Computed values

Rb₂BaPtO₄ in I-4m2 / r²SCAN+D3(BJ)-ATM / formation energy: -1.57 eV per atom